{"compound": "supported Pd_5 cluster on 1L PtSe₂ (1T polytype)", "system": "lowest-lying isomer found, unreacted with the support", "method": "r2SCAN+rVV10", "remark": "this method missed its lab check; rests on an intact structure that is metastable against reacting with the surface; this method wrongly makes the bulk metal magnetic", "E_f/atom, referenced to the bulk metal [eV]": 1.37}
{"compound": "6-atom Ir cluster on the bare m-WO₃(001) surface", "system": "lowest-lying isomer found, unreacted with the support", "method": "DFT-PBEsol", "remark": "the same calculation in r2SCAN+rVV10 missed its lab check", "E_f/atom, referenced to the bulk metal [eV]": 2.33, "energy released per atom on forming the adsorbed cluster from free gas-phase atoms (positive if exothermic) [eV]": 6.04, "fragmentation energy into adsorbed clusters of 4 and 2 atoms [eV]": 2.86, "fragmentation energy into adsorbed clusters of 3 and 3 atoms [eV]": 3.95}
{"compound": "Ti_6 adsorbed on pristine rutile TiO₂(110)", "system": "lowest-lying isomer found, unreacted with the support", "method": "DFT-PBEsol", "remark": "the same calculation in r2SCAN+rVV10 missed its lab check; a larger cell may hold a lower, longer shape; rests on an intact structure that is metastable against reacting with the surface; a cluster reacted with the surface in this method; depends on the slab's thickness; the flat form isn't level", "E_f/atom, referenced to the bulk metal [eV]": 0.28, "energy released per atom on forming the adsorbed cluster from free gas-phase atoms (positive if exothermic) [eV]": 5.54}
{"compound": "2-atom Co nanocluster on Mo(110) with O occupying threefold hollows in a (2×1) superstructure at 50% of a monolayer", "system": "lowest-energy structure found, surface reactions included", "method": "r2SCAN+rVV10", "remark": "this method missed its lab check; it reacts with the surface, and a lower structure may well be missing; the reference is hcp Co, though this method puts fcc lower", "E_f/atom, referenced to the bulk metal [eV]": 1.28}
{"compound": "2-atom titanium cluster supported on β-Si₃N₄(101̄0) bearing 4.5 NH₂ and 4.5 NH per square nanometre", "system": "lowest-lying isomer found, unreacted with the support", "method": "DFT-PBEsol", "remark": "the same calculation in r2SCAN+rVV10 missed its lab check; rests on an intact structure that is metastable against reacting with the surface; the flat form isn't level", "E_f/atom, referenced to the bulk metal [eV]": 2.70, "energy released per atom on forming the adsorbed cluster from free gas-phase atoms (positive if exothermic) [eV]": 3.12}
{"compound": "4-atom Mo cluster on the bare m-ZrO₂(1̄11) surface", "system": "lowest-lying isomer found, unreacted with the support", "method": "r2SCAN+rVV10", "remark": "this method missed its lab check", "E_f/atom, referenced to the bulk metal [eV]": 2.54, "energy released per atom on forming the adsorbed cluster from free gas-phase atoms (positive if exothermic) [eV]": 3.45, "fragmentation energy into adsorbed clusters of 2 and 2 atoms [eV]": 3.09}
{"compound": "2-atom Ta cluster on hydroxylated monoclinic HfO₂(1̄11), with 2.3 terminal OH and 2.3 bridging OH per nm²", "system": "lowest-energy structure found, surface reactions included", "method": "r2SCAN+rVV10", "remark": "this method missed its lab check; it reacts with the surface, and a lower structure may well be missing", "E_f/atom, referenced to the bulk metal [eV]": 2.85, "energy released per atom on forming the adsorbed cluster from free gas-phase atoms (positive if exothermic) [eV]": 5.46}
{"compound": "adsorbed Fe cluster of size n = 2 on an isolated MoS₂ monolayer with a 1/16 fraction of S vacancies in its top S plane", "system": "lowest-lying isomer found, unreacted with the support", "method": "DFT-PBEsol", "remark": "the same calculation in r2SCAN+rVV10 missed its lab check; a cluster changed between flat and heaped in this method; its magnetic state differs between methods", "E_f/atom, referenced to the bulk metal [eV]": 1.62, "energy released per atom on forming the adsorbed cluster from free gas-phase atoms (positive if exothermic) [eV]": 4.04}
{"compound": "adsorbed Pd cluster of size n = 4 on Ag(111)", "system": "lowest-lying isomer found, unreacted with the support", "method": "RPBE", "remark": "the same calculation in r2SCAN+rVV10 missed its lab check; rests on an intact structure that is metastable against reacting with the surface; this method wrongly makes the bulk metal magnetic", "E_f/atom, referenced to the bulk metal [eV]": 0.67}
{"compound": "Pd_4 on clean distorted-cubic TaN(100)", "system": "lowest-lying isomer found, unreacted with the support", "method": "r2SCAN+rVV10", "remark": "this method missed its lab check; the slab's magnetism may be an artefact; this method wrongly makes the bulk metal magnetic; a soft, vacancy-free slab, unlike the real crystal", "E_f/atom, referenced to the bulk metal [eV]": 0.61}
{"compound": "Re_4/SiO₂(101) (α-cristobalite, 2.4 OSiMe3 nm⁻², 2.4 OH nm⁻²)", "system": "lowest-lying isomer found, unreacted with the support", "method": "r2SCAN+rVV10", "remark": "this method missed its lab check; may include a change of the surface itself; an atom lies within the surface; rests on an intact structure that is metastable against reacting with the surface", "E_f/atom, referenced to the bulk metal [eV]": 4.35, "energy released per atom on forming the adsorbed cluster from free gas-phase atoms (positive if exothermic) [eV]": 3.61, "fragmentation energy into adsorbed clusters of 2 and 2 atoms [eV]": 5.39}
{"compound": "cluster of 5 Fe atoms on a MoTe₂ monolayer", "system": "lowest-lying isomer found, unreacted with the support", "method": "DFT-PBEsol", "remark": "the same calculation in r2SCAN+rVV10 missed its lab check", "E_f/atom, referenced to the bulk metal [eV]": 2.18, "energy released per atom on forming the adsorbed cluster from free gas-phase atoms (positive if exothermic) [eV]": 3.47}